Calculated properties

HSEsol gives rhombohedral Ga7NP3Sb3 [R3m] a theoretical Eg of 0.00 eV.